## ordered AlSb0.5As0.5 (P-4m2, No. 115), interstitial H (H_i), ordered alloy
DD-RSH-CAM results
distance from the H atom to its nearest neighbour, As (charge +1): 1.55 Å
distance from the H atom to its nearest neighbour, Al (charge -1): 1.78 Å